Compound; Symmetry; Method; Static k value
LiAlBr₄; Cmcm; r²SCAN; 8.1
Na₃VO₄; P4̄2₁c; r²SCAN; 7.7
LiBe₃AlS₅; Pna2₁; r²SCAN; 7.2
PdGeS; P2₁3; r2SCAN+rVV10; 33.2
K3SrB5O10; P-1; r2SCAN+rVV10; 5.7
Ca₂ZnP₂; Pmmn; r²SCAN; 22.8
LaCeTaO6; P321; r²SCAN; 27.9
marcasite-type OsP2; Pnnm; r²SCAN; 27.5